When RbCuSb2Te4 (space group R3m, no. 160) is calculated with r²SCAN+rVV10, the mean atomic volume is 32.4 A^3/atom.

We ran GGA-PBE on TbFe2Si2 (space group I4/mmm) and found that its D_calc is 7.23 g/cm^3, its E_compound − E_competing phases is -67 meV per atom and its density of states at the Fermi level is 0.87 per eV per atom.